Computed values

crystal & space group & functional & bulk modulus K [GPa] \\
\hline
Lu2UO6 & P2/c & r²SCAN & 163 \\
FeCo3Al2 & P-3m1 & r²SCAN & 192 \\
GeV3O9 & Cc & r2SCAN+U & 51 \\
W23Rh48Ge & Pm & r²SCAN & 306 \\